Computed values

compound, system, method, remark, length of the activated jump [Å], greatest start-to-end displacement of an atom of the glass matrix in the activated hop [Å], Em of that single hop from its higher-energy site (coarser settings) [eV], ETS − E(deeper site) for that single hop at coarser settings [eV]
SiO2 in non-crystalline form, "one HCl molecule, at one cell's bottleneck, in a ring of 7 Si and 7 O atoms, centred 2.1 Å from the nearest atom of the undisturbed glass, closest contact H to O 2.06 Å", r2SCAN+rVV10, a learned potential made the glass, 4.9, 0.7, 0.96, 1.13